Simulation summary

Compound, System, Functional, Remark, Ru 3d5/2 CLS relative to the substrate component [eV]
bare RuAl(110), "surface Ru atom (bonded to 6 Al and 4 Ru, and to O of the adsorbate; 0.1 Å above the adsorbate-free surface's top heavy atom) beside intact adsorbed H2O, coverage 1.00 per nm²", PBEsol ΔSCF on r²SCAN+rVV10 geometries, "its lab check passed, but had no case like this", 0.11